crystalline NbTiC2/a-HfO2 interface, with 7 interfacial O atoms per nm²
functional: DFT-r2SCAN
remark: a learned potential made the glass; this method failed its lab check
effective metal work function: 4.011 eV

TiSi/Si(001) metal-semiconductor junction, with interfacial Bi
functional: r2SCAN with HSE06 band edges
remark: this method failed its lab check
n-SBH: 0.36 eV
p-SBH: 0.76 eV

C2/m TaSb2(20-1) on I4/mmm Ba2ZrS4(001)
functional: r2SCAN+rVV10
remark: this method failed a lab check: work of separation
W_sep: 0.47 J/m^2

Ta(110)/Si3N4(10−10) (β-silicon nitride type)
functional: r2SCAN+rVV10
remark: this method failed its lab check
W_sep: 3.71 J/m^2
work of adhesion (capped at twice the metal surface energy): 3.71 J/m^2
equilibrium wetting angle θ_eq: 73 °

Pnma TiSi(110) on Pca21 ZrO2(110)
functional: r2SCAN+rVV10
shortest distance across the interface: 1.88 Å
interface dipole potential step ΔV: 1.26 eV

Sc(0001)/MnP-structured NiGe(011)
functional: r2SCAN+rVV10
remark: this method failed its lab check
W_sep: 3.80 J/m^2
work of adhesion (capped at twice the metal surface energy): 3.00 J/m^2
equilibrium wetting angle θ_eq: 0 °

Pnma YScO3(110) on P63/mmc Ru(10-11)
functional: r2SCAN+rVV10
remark: an idealized interface; this method failed its lab check
inverse interface capacitance 1/C_i (ions relaxed): 0.9 m²/F
ΔEOT (relaxed ions): 0.3 Å

Ir(111)/spinel-structured ZnAl2O4(001)
functional: r2SCAN+rVV10
remark: this method failed a lab check: a work of adhesion's change between two substrates
W_sep: 1.06 J/m^2
work of adhesion (capped at twice the metal surface energy): 1.06 J/m^2
equilibrium wetting angle θ_eq: 129 °

Pd2Ga/6H-SiC(0001) metal-semiconductor junction
functional: DFT-r2SCAN
energy per unit interface area: 1.44 J/m^2

Ru(0001)/rhombohedral trifluoride-structured AlF3(01−12)
functional: r2SCAN+rVV10 with HSE06 band edges
n-SBH: 2.36 eV

tetragonal SrMoO4(001) with a cubic PrCd(100) overlayer
functional: r2SCAN+rVV10
shortest distance across the interface: 2.35 Å
interface dipole potential step ΔV: -0.49 eV

tetragonal ZnP2(001) with a tetragonal FeNi(001) overlayer
functional: r2SCAN+rVV10 with HSE06 band edges
remark: this method failed a lab check: a barrier's change between two metals on one substrate
n-SBH: 0.86 eV
p-SBH: 1.26 eV

cubic BaF2(110) with a tetragonal ZrAl3(101) overlayer
functional: r2SCAN+rVV10
shortest distance across the interface: 1.84 Å
interface dipole potential step ΔV: 2.55 eV

orthorhombic CaTi2O4(010) with an orthorhombic WTe2(001) overlayer
functional: r2SCAN+rVV10
W_sep: 0.77 J/m^2
shortest distance across the interface: 2.71 Å
Φ(WTe2) − Φ(CaTi2O4): 0.32 eV

Fm-3m Ni(100) on R-3c AlF3(01-12)
functional: r2SCAN+rVV10 with HSE06 band edges
remark: this method failed a lab check: a barrier's change between two metals on one substrate
n-SBH: 2.18 eV
p-SBH: 8.57 eV

crystalline Nb3Ta on amorphous Al2O3 with 4.5 O/nm² between them
functional: DFT-r2SCAN
remark: a learned potential made the glass
vacuum work function of the separated metal slab: 4.566 eV
unrelaxed work of adhesion: 2.006 J/m^2

cubic KBr(100) with a cubic RuTe2(100) overlayer
functional: r2SCAN+rVV10
W_sep: 0.28 J/m^2
shortest distance across the interface: 3.47 Å
interface dipole potential step ΔV: 0.72 eV

amorphous Al0.6Y0.4O1.29N0.14 on GaN
functional: dielectric-dependent PBE0
remark: a learned potential made the glass
calculated E_g of the dielectric: 5.719 eV

F-43m InP(110) on F-43m CdTe(110)
functional: r2SCAN+rVV10
W_sep: 0.50 J/m^2
shortest distance across the interface: 2.49 Å
interface dipole potential step ΔV: 0.16 eV

largely disordered Y3Nb on amorphous ZrO2
functional: r2SCAN with HSE06 band edges
remark: a learned potential made the glass; doubtful
p-SBH: 4.344 eV

Sc3Si5 on 4H-SiC(000-1)
functional: DFT-r2SCAN
energy per unit interface area: 1.32 J/m^2

NbCrN/SiGe(001) metal-semiconductor junction
functional: r2SCAN with HSE06 band edges
remark: this method failed its lab check
n-SBH: 0.74 eV
p-SBH: 0.29 eV

monoclinic Y2SiO5(20-1)/orthorhombic CaSO4(001) interface
functional: r2SCAN+rVV10 with HSE06 band edges
valence-band offset (Y2SiO5 minus CaSO4): 0.85 eV
conduction-band offset (Y2SiO5 minus CaSO4): -0.80 eV

CaSn0.75Ti0.25O3–KNbO3 heterointerface on a (001) NaTaO3 substrate
functional: a dielectric-dependent hybrid + SOC
remark: this method failed a lab check: barrier for electrons
conduction-band offset (KNbO3 minus CaSn0.75Ti0.25O3): -2.167 eV